Compound & Symmetry & Functional & Result \\
\hline
monoclinic Ti₄C₂O & C2/m & r2SCAN & Ti 3d orbital occupancy per atom 2.8; band center ε_3d − EF of occupied Ti states -2.74 eV; C 2p orbital occupancy per atom 3.3; band center ε_2p − EF of occupied C states -3.74 eV; O 2p orbital occupancy per atom 4.9; band center ε_2p − EF of occupied O states -6.97 eV \\
monoclinic Ag₂PS₃ & P2₁/c & r2SCAN & Ag 4d orbital occupancy per atom 9.9; centre of gravity of the occupied Ag 4d states with respect to the top of the valence band -3.07 eV; P 3p orbital occupancy per atom 2.9; S 3p orbital occupancy per atom 4.7; centre of gravity of the occupied S 3p states with respect to the top of the valence band -3.13 eV \\
GdV6Sn6 & P6/mmm & r2SCAN & Gd 5d orbital occupancy per atom 2.5; band center ε_5d − EF of occupied Gd states -2.47 eV; Gd 4f orbital occupancy per atom 7.0; band center ε_4f − EF of occupied Gd states -5.31 eV; V 3d orbital occupancy per atom 3.9; band center ε_3d − EF of occupied V states -1.59 eV \\
tetragonal SnNi₂Zr₂ & P4₂/mnm & r2SCAN & Sn 5p orbital occupancy per atom 3.0; band center ε_5p − EF of occupied Sn states -3.40 eV \\
tetragonal CuMnYGe₂ & I4̄m2 & r2SCAN & Y 4d orbital occupancy per atom 2.1; band center ε_4d − EF of occupied Y states -2.80 eV; Mn 3d orbital occupancy per atom 5.7; band center ε_3d − EF of occupied Mn states -3.06 eV; Cu 3d orbital occupancy per atom 9.7; band center ε_3d − EF of occupied Cu states -3.54 eV \\
cubic Al₂YLa & Fm3̄m & r2SCAN & La 5d orbital occupancy per atom 2.5; band center ε_5d − EF of occupied La states -2.19 eV; La 4f orbital occupancy per atom 0.2; band center ε_4f − EF of occupied La states -1.10 eV; Y 4d orbital occupancy per atom 2.0; band center ε_4d − EF of occupied Y states -1.92 eV \\
orthorhombic Y₅Si₂As₂ & Cmce & r2SCAN & Y 4d orbital occupancy per atom 2.1; band center ε_4d − EF of occupied Y states -2.55 eV; Si 3p orbital occupancy per atom 3.1; band center ε_3p − EF of occupied Si states -2.54 eV; As 4s orbital occupancy per atom 1.5; band center ε_4s − EF of occupied As states -11.23 eV \\
rhombohedral Zn₁₅Cu₂La₂ & R3̄m & r2SCAN & Zn 3d orbital occupancy per atom 10; band center ε_3d − EF of occupied Zn states -7.57 eV \\
orthorhombic Ga₃NiY₂ & Pmm2 & r2SCAN & Ga 4p orbital occupancy per atom 2.3; band center ε_4p − EF of occupied Ga states -2.63 eV \\
Na2IrAgH6 & P-3m1 & r2SCAN & Ir 5d orbital occupancy per atom 8.2; centre of gravity of the occupied Ir 5d states with respect to the top of the valence band -1.98 eV; Ag 4d orbital occupancy per atom 9.9; centre of gravity of the occupied Ag 4d states with respect to the top of the valence band -2.65 eV; H 1s orbital occupancy per atom 1.3; centre of gravity of the occupied H 1s states with respect to the top of the valence band -3.28 eV \\
tetragonal Al₂VTa & I4/mmm & r2SCAN & Ta 5d orbital occupancy per atom 4.3; band center ε_5d − EF of occupied Ta states -2.39 eV; V 3d orbital occupancy per atom 3.9; band center ε_3d − EF of occupied V states -1.74 eV; Al 3p orbital occupancy per atom 2.3; band center ε_3p − EF of occupied Al states -3.73 eV \\
MgNb2Rh3Bi3 & Cc & r2SCAN & Nb 4d orbital occupancy per atom 4.1; centre of gravity of the occupied Nb 4d states with respect to the top of the valence band -2.16 eV; Rh 4d orbital occupancy per atom 8.4; centre of gravity of the occupied Rh 4d states with respect to the top of the valence band -2.75 eV; Bi 6s orbital occupancy per atom 1.6; centre of gravity of the occupied Bi 6s states with respect to the top of the valence band -11.41 eV \\